{"compound": "Sc2Ru3Sn", "space_group": "Cmmm", "method": "PBEsol", "remark": "without LO-TO splitting", "top optical phonon [cm⁻¹]": 264}